{"formula": "IrCo3", "sg": "Pm-3m, cubic", "xc": "GGA-PBE", "lowest optical phonon at the zone centre (negative if imaginary) [cm⁻¹]": 133.4}